Task: estimate the revM11 result for BPSi2 (I-42d, no. 122).
Answer: theoretical Eg (direct) 5.004 eV